Computed values

[GFN1-xTB (tight binding)] Y3Si6N11 (P4bm): calculated band gap = 0.48 eV